DFT results

WC predicts that orthorhombic Fe3Ni2Pd3 [#65] (remark: doubtful: it includes the strain energy of another functional's geometry) has a Fe3Pd5–Fe3Ni5 mixing energy (Cmmm endmembers as reference) of 31.63 meV atom⁻¹.